Simulation summary

TPSSh run on ordered Cd0.625Hg0.375S (space group P3m1, no. 156), ordering with P3m1 symmetry, 38% of pairs unlike finished: theoretical smallest direct gap = 1.145 eV, median energy of optical transitions = 5.793 eV
HSE06 run on ZnIn4P4Se (space group R3m, no. 160), (0001) biaxial strain, ε = +1.6% (remark: doubtful: the k-mesh, or the interpolation on it, may be too coarse) finished: theoretical smallest direct gap = 1.289 eV
DSH run on Mg3ZnPb2S4Se2 (space group P1, no. 1), using the Mg3ZnCd2S4Se2 cell parameters finished: theoretical smallest direct gap = 3.190 eV
HSE06 run on rh-In2O3, shear strain of +1.5% between the [0001] and [1-100] directions finished: theoretical smallest direct gap = 2.763 eV, strain-induced change in total energy = 0.664 meV per atom, shearing stress = 1.003 GPa [measured: unstrained In2O3 (bixbyite, Ia-3): band gap = 2.9 eV (direct)]